When Sr2Ca2Cd2As2SbP (Cm) is calculated with HSE06, the calculated band gap is 1.24 eV.